Simulation summary

magnesium yttrium selenide (MgY2Se3), film with its surfaces parallel to the (001) planes, about 9 Å thick (on the ordered crystal's own axes) by SG4 → average DOS within approximately ±0.2 eV of the Fermi level 0.533 states/eV per atom
MoTa4SSe9 (space group #8), Sb dopant on a Se site (Sb_Se) (site 9 of 9), 1 in 27 by optB88-vdW → average DOS within approximately ±0.4 eV of the Fermi level 0.658 states/eV per atom
β-AuTi3 (space group #223) by HSE06 hybrid DFT → average DOS within approximately ±0.4 eV of the Fermi level 0.665 states/eV per atom
yttrium cadmium selenide (Y2CdSe4) (space group #141), Bi dopant on a Se site (Bi_Se), 1 in 16 by HSE06 hybrid DFT → theoretical energy of the lowest unoccupied state relative to the highest occupied state 0.000 eV
ScGeTaO6 (space group #102), (100) facet, 7.0 Å film by r2SCAN meta-GGA → electron affinity (EA) 4.63 eV
lead sulfide (PbS2) (space group #58) by evGW0@PBEsol → theoretical min. direct gap 1.486 eV
BaSr3Au6 (space group Amm2) by r2SCAN meta-GGA → ΔH_f -0.79 eV/atom
Zr2VMnGe2 (space group P-4m2) by r2SCAN meta-GGA (remark: doubtful: it includes the strain energy of another functional's geometry) → ΔH_f -0.70 eV/atom
MgZr3Pt2PdIn2 (space group Cm), neutral Zr interstitial, 27-atom cell by HSE06 hybrid DFT → average DOS within approximately ±0.4 eV of the Fermi level 0.346 states/eV per atom
titanium iron cobalt antimonide (Ti2FeCoSb2) (space group #122), neutral Fe vacancy (V_Fe), 24-atom cell, from the pure elements by r2SCAN meta-GGA → E_form 0.41 eV
ZnTl2SiTe4 (space group #121), (100) facet, 12.5 Å film by HSE06 hybrid DFT → theoretical min. direct gap 1.228 eV
intermetallic Ca2Ag7Al3 (space group #10), neutral Ca-on-Ag antisite (Ca_Ag) (site 2 of 5), 24-atom cell, from the pure elements by PET-OMat-S (machine-learned potential) → E_form 0.45 eV
Sr2SbBr, film with its surfaces parallel to the (001) planes, about 10 Å thick ({100} on the underlying cubic axes), with P for the outermost Sb by MS-B86bl → valence band maximum below the vacuum level 3.26 eV
Al3PdCa2SrGe2 (space group #38) by r2SCAN meta-GGA → ΔH_f -0.65 eV/atom
magnesium zirconium nitride (MgZr3N) (space group #47) by r2SCAN meta-GGA → cell parameter a 3.330 Å, unit-cell parameter b 4.427 Å, c-axis lattice parameter 6.488 Å
indium gallium phosphide (In4GaP5) (space group #82), neutral H interstitial defect (H_i), 30-atom cell, from the pure elements by r2SCAN meta-GGA → E_form 2.02 eV
intermetallic Fe3Al (space group #139), (100) facet, 6.0 Å film by DFT (PBEsol) → workfunction 4.83 eV
Mn2AlZn (space group P4/mmm) by DFT (PBEsol) → average DOS within approximately ±0.4 eV of the Fermi level 0.631 states/eV per atom, electron spin polarization in an energy window around E_F -28.13 %, largest local magnetic moment (spin contribution) 2.571 Bohr magnetons, excess enthalpy over a mechanical mixture of P4/mmm MnAl and P4/mmm MnZn -2.589 meV/atom
lanthanum yttrium scandium oxide (LaYSc2O6) (space group #31), (110) facet, 9.3 Å film by DFT (PBEsol) → γ_surf 1.79 J/m^2
lanthanum nickel tin silicide (LaNiSnSi) (space group #63), (001) facet, 8.6 Å film by SOGGA → average DOS within approximately ±0.2 eV of the Fermi level 0.637 states/eV per atom
1T-VSe2, Sn dopant on a vanadium site (Sn_V), 1 in 9 by BEEF-vdW (remark: not the ground state; doubtful) → substitution energy E_sub 1.90 eV
intermetallic Ti3Ta2Ru4Co (space group #99) by r2SCAN meta-GGA → atomic volume 14.6 Å^3/atom
MgZn3Si2O8 (space group C2), neutral Li interstitial, 28-atom cell by HSE06 hybrid DFT → theoretical largest spacing between adjacent energy levels near the Fermi level 4.552 eV, theoretical energy of the lowest unoccupied state relative to the highest occupied state 0.000 eV
magnesium rhodium tin germanide (Mg4Rh2SnGe) (space group #187), (11-20) facet, 8.8 Å film by HSE06 hybrid DFT → theoretical band gap E_g 0.00 eV
intermetallic Fe8Ga (space group #139), (110) facet, 11.9 Å film by BEEF-vdW → average DOS within approximately ±0.2 eV of the Fermi level 1.072 states/eV per atom, electron spin polarization in an energy window around E_F -51.89 %, largest local magnetic moment (spin contribution) 2.664 Bohr magnetons
SnSi8C (space group R3m) by r2SCAN meta-GGA (remark: doubtful) → average DOS within approximately ±0.2 eV of the Fermi level 0.107 states/eV per atom
ruthenium zinc silicide (RuZn2Si), film with its surfaces parallel to the (10-10) planes, about 10 Å thick (on the ordered crystal's own axes), with Rh for the outermost Ru by DFT-LDA → theoretical band gap E_g 0.00 eV
Zn4Pt8SiGe3 (space group #8) by MACE-MPA-0 (machine-learned potential) → B_0 100 GPa
intermetallic MgVCo2 (space group #123), (110) facet, 6.1 Å film by r2SCAN+rVV10 (remark: doubtful) → average DOS within approximately ±0.2 eV of the Fermi level 0.811 states/eV per atom, electron spin polarization in an energy window around E_F -43.23 %, largest local magnetic moment (spin contribution) 1.468 Bohr magnetons
Zn8SSe7 (space group #160), neutral Se vacancy (V_Se) (site 5 of 7), 48-atom cell, from the pure elements by HSE06 hybrid DFT → E_form 3.86 eV
ZrFe5Ga7 (space group C2), neutral Ga vacancy (next to 6 Fe, 7 Ga and 1 Zr), 26-atom cell by WC → average DOS within approximately ±0.4 eV of the Fermi level 0.608 states/eV per atom, electron spin polarization in an energy window around E_F -23.64 %, total magnetization of the cell 17.8 Bohr magnetons, largest local magnetic moment (spin contribution) 2.230 Bohr magnetons
intermetallic Mg9In4 (space group #87), neutral Mg-on-In antisite (Mg_In), 39-atom cell, Mg-rich by DFT (PBEsol) → E_form 0.01 eV